initially clean TiN(100) surface with O added to a coverage of 5.6 × 10¹⁴ cm⁻², recoil ejection of O from the surface, outermost O atom with 2 O-Ti bonds to the surface, 9.942 eV recoil along the outward surface normal, 0.71 nm² cell, 0 K, single trajectory by r²SCAN molecular dynamics -> normal kinetic energy of the O atom at 5.08 fs 8.00 eV, normal kinetic energy of the O atom at 11.17 fs 4.69 eV, normal kinetic energy of the O atom at 17.88 fs 2.87 eV, normal kinetic energy of the O atom at 27.99 fs 1.81 eV, normal kinetic energy of the O atom at 40.73 fs 1.16 eV, normal kinetic energy of the O atom at 53.53 fs 0.88 eV
bare monoclinic ZrO2(-111), recoil ejection of O from the surface, kick along the outward normal to the O atom, which has 3 O-Zr bonds to the surface and lies 0.45 Å below the highest atom, 1.33 nm² cell at 0 K, one trajectory after a recoil of 10.53 eV by r²SCAN molecular dynamics -> normal kinetic energy of the O atom at 56.19 fs 1.18 eV, normal kinetic energy of the O atom at 70.68 fs 0.97 eV